DFT results

r2SCAN meta-GGA predicts that TaWMo2 (space group P2/m) has an average DOS within approximately ±0.2 eV of the Fermi level of 0.381 states/eV per atom and a mean Fermi velocity ⟨v_F⟩ of 7.699 10⁵ m/s.